Within r2SCAN meta-GGA, an O atom (bonded to 1 Ga and 2 Zn; 3.83 Å from the defect) at interstitial H (charge -1; as a hydroxyl; nearest metals Zn at 2.5 Å, Ga at 2.7 Å, Ga at 2.8 Å, Zn at 2.8 Å and In at 2.9 Å) in a-InGaZnO4 (cooling rate 3 K/ps) (remark: such values missed their lab check; a learned potential made the glass; metals trap two of the electrons, and in HSE06 such forms are almost never as stable as charge +1) is found to have a ¹⁷O quadrupole coupling constant (C_Q) of 5.06 MHz and an electric field gradient asymmetry parameter of 0.60.